Simulation summary

1. 2D Si$_2$SeTe (SnS prototype), top Si+Se, bottom Si+Te, polar input structure, geometry optimized: r2SCAN (remark: not checked against measurements; another form is lower than the polar one) in-plane lattice constant along armchair 4.810 Å, in-plane lattice constant along zigzag 3.774 Å, thickness measured from the bottom atomic plane to the top atomic plane 2.57 Å, metal off-centring along the armchair axis 0.662 Å, change in electrostatic potential from the vacuum below to the vacuum above -0.139 V